Calculated properties

Q: What does HSE06 hybrid DFT give for La2AgAuO4 [P-1] (-1% uniaxial strain along [010])?
A: The computed direct band gap is 2.980 eV, the ΔE vs. the undeformed cell is 0.549 meV atom⁻¹ and the uniaxial normal stress (compression negative) is -0.850 GPa.

Q: What does r2SCAN+SOC give for Sr4Pd8Bi3Sb [Fmm2] (+3% biaxial strain in the (010) plane, other dimensions held)?
A: The near-Fermi-level density of states (DOS, window half-width ≈ 0.4 eV) is 0.420 states/eV per atom.

Task: estimate the AM05+U result for barium nickelate [Pm-3m].
Answer: magnetic moment per atom 0.00 μB/atom

Q: What does r2SCAN meta-GGA give for Sb3Te3O [P6_3/m]?
A: The density is 5.905 g/cm^3, the average nearest-neighbor distance ⟨dNN⟩ is 2.500 Å, the unit cell dimension a is 8.844 Å, the c lattice constant is 6.344 Å and the mean distance between the tellurium site and the 6 closest atoms is 3.211 Å.

Task: estimate the DFT (PBEsol) result for Ni5Ag3 [Cmmm].
Answer: volume per atom 12.7 A^3/atom

Task: estimate the r2SCAN meta-GGA result for Ag2SbGaSe4 [Ama2].
Answer: energy relative to the I-4 ordering 21.23 meV atom⁻¹

Q: What does OFR2 give for RePt2 [I4_1/amd]?
A: The near-Fermi-level density of states (DOS, window half-width ≈ 0.4 eV) is 0.955 states/eV per atom.

Task: estimate the HSEsol result for CdSnTe2 [P4/mmm] (in the unit cell of PbSnTe2).
Answer: computed VBM–CBM gap 0.00 eV

Q: What does r2SCAN meta-GGA give for Pt2Al [Pnma] (+1.2% (010) biaxial strain)?
A: The maximum distance from Al to its first-shell neighbors is 2.929 Å and the (010) out-of-plane strain is -1.312 %.

Task: estimate the HSE06 hybrid DFT result for MgBe3Ge4P8 [C2] (-0.75% biaxial strain in the (001) plane).
Answer: unit cell dimension a 7.417 Å, b lattice parameter 10.49 Å, c lattice constant 7.513 Å, density 3.349 g/cm^3, average nearest-neighbor distance ⟨dNN⟩ 2.220 Å and distance from phosphorus to the closest atom in its first coordination shell 2.139 Å

Q: What does HSEsol give for MnNi3Pt [I4mm] (in the unit cell of MnNi3Co)?
A: The computed VBM–CBM gap is 0.00 eV.

Q: What does r2SCAN meta-GGA give for Mg2Cd3ZnS6 [P2/m] (-3% uniaxial deformation along [001], cell otherwise fixed) (remark: doubtful: the cell's symmetry or starting geometry may have kept it from a lower structure)?
A: The average nearest-neighbor distance ⟨dNN⟩ is 2.616 Å, the distance from cadmium to the closest atom in its first coordination shell is 2.626 Å and the maximum distance from Cd to its first-shell neighbors is 2.667 Å.

Task: estimate the PET-OMat-S (machine-learned potential) result for Pb8S5Se3 [C2/m] (C2/m order with 46% unlike pairs).
Answer: ΔHf -0.55 eV/atom

Task: estimate the r2SCAN meta-GGA result for PbCd3S4 [Pm] (+2.25% (001) biaxial strain).
Answer: hole eff. mass (directional harmonic avg.) 0.890 m0, ΔE vs. the undeformed cell 5.286 meV atom⁻¹ and average in-plane stress (tensile positive) 1.477 GPa

Task: estimate the HSE06 hybrid DFT result for Cs3ClBr2 [P-3m1].
Answer: computed VBM–CBM gap 5.54 eV

Task: estimate the HSE06 hybrid DFT result for ordered Al0.625Ga0.375N [C222] (+1.5% uniaxial deformation along [100], cell otherwise fixed).
Answer: average nearest-neighbor distance ⟨dNN⟩ 2.029 Å, distance from gallium to the closest atom in its first coordination shell 2.062 Å and maximum distance from Ga to its first-shell neighbors 2.103 Å